{"formula": "SrAgIn", "sg": "P31m", "xc": "DFT (PBEsol)", "density of states within about 0.4 eV of the Fermi level [states/eV per atom]": 0.585}
{"formula": "ε-Fe2N", "sg": "P-31m", "case": "O substituting for N (site 1 of 2), 1 in 9", "xc": "DFT (PBEsol)", "density of states within about 0.4 eV of the Fermi level [states/eV per atom]": 1.047, "spin polarisation near the Fermi level [%]": -42.19, "net spin moment of the cell [μB]": 27.85, "largest spin moment on one atom [μB]": 1.994}